Calculated properties

1. TaNbC2 in P-6m2: DFT (PBE) heat of formation -0.5 eV per atom
2. TiV2NbO8 in C2/m: r2SCAN meta-GGA (remark: doubtful: it includes the strain energy of another functional's geometry) heat of formation -2.9 eV per atom
3. CaSc2ZrO6 in P2_1/c: DFT (PBEsol) heat of formation -3.3 eV per atom
4. InGaAsP in Pmm2: SCAN (remark: doubtful: it includes the strain energy of another functional's geometry) heat of formation -0.3 eV per atom